{"formula": "amorphous In-Ga-Zn oxide (In:Ga:Zn = 1:1:2)", "case": "O atom (bonded to 3 Zn; 3.38 Å from the defect) at an O vacancy with one H 2.4 Å away (charge -1; as H on metal; the missing O was bonded to 1 In, 1 Ga and 2 Zn; the metals nearest to the vacant site are Zn at 1.5 Å, Zn at 1.6 Å, In at 2.0 Å, Ga at 3.0 Å and Ga at 3.6 Å)", "xc": "r2SCAN", "remark": "such values missed their lab check; a learned potential made the glass; it may ionize in a larger cell; metals trap two of the electrons, and in HSE06 such forms are almost never as stable as charge +1; includes a lasting rearrangement of the glass", "quadrupole coupling C_Q of ¹⁷O [MHz]": 4.65, "field-gradient asymmetry η": 0.10}